Task: estimate the DFT-LDA result for the (11-20) surface of ThAg2 in P6/mmm (12.0 Å film).
Answer: calculated band gap 0.00 eV